First-principles data

With PBEsol, we obtain for ordered Mg$_{0.25}$Zn$_{0.75}$CN$_{2}$ [R$\bar{3}$m, #166] a polycrystalline shear modulus in the Voigt-Reuss-Hill approximation of 30.73 GPa, an E$_{VRH}$ of 84.80 GPa, a c$_{11}$ of 153.0 GPa, a c$_{12}$ of 64.57 GPa and a c$_{13}$ of 79.40 GPa.